First-principles data

HSE06@PBE predicts that BaFCl (P4/nmm) (-1.5% biaxial strain in the (100) plane, other dimensions held) has a calculated electronic band gap of 6.78 eV.
LDA predicts that a freestanding sheet of Zr2Se3S (+1.5% biaxial strain in its plane) has a hole effective mass (harmonic mean over directions) of 0.172 mₑ, a strain energy per atom of 4.877 meV atom⁻¹ and a mean normal membrane stress (tension positive) of 1.287 N/m.